crystal & space group & system & theory & theoretical VBM–CBM gap [eV] & observed \\
\hline
cubic Ba2Sr6Au & #225 & (111) surface plane, film thickness 14.1 Å & HSE06 & 0.00 & - \\
tetragonal IrPt4Ni5 & #123 & - & HSE06 & 0.00 & - \\
hexagonal BaMo3Te3 & #176 & (0001) surface plane, film thickness 11.4 Å & r2SCAN+D3(BJ) & 0.00 & - \\
tetragonal Mg3ZnO4 & #129 & (100) surface plane, film thickness 7.5 Å & HISS & 3.21 & - \\
monoclinic Ti2IrGe2 & #12 & - & HSE06 & 0.00 & - \\
Pt2AuSn4 & - & (0001) film, about 9 Å thick (on the ordered crystal's own axes) & MVS & 0.00 & - \\
tetragonal TiGa2 & #141 & - & r2SCAN & 0.00 & - \\
orthorhombic Hf4Bi5Sb3 & #42 & - & HSE12s+SOC & 0.00 & - \\
tetragonal Nb4VRu & #123 & (101) surface plane, film thickness 9.0 Å & r2SCAN+SOC & 0.00 & - \\
orthorhombic CdHgTe2 & #43 & - & r2SCAN & 0.30 & - \\
monoclinic Sr2Ag2ZrS5 & #12 & (010) surface plane, film thickness 5.8 Å & HSE06 & 1.01 & - \\
cubic V2CrMn & #225 & - & HISS & 0.00 & - \\
tetragonal CaNiO3 & #140 & - & HSEsol & 0.00 & - \\
tetragonal TaZn8 & #139 & (100) surface plane, film thickness 8.2 Å & HISS & 0.00 & - \\
monoclinic CdI2 & #12 & - & HSEsol & 3.19 & CdI2 (phase not stated): band gap = 3.1 eV (bulk) \\
In3Al2N4As & R3m & - & HSE06 & 0.00 & - \\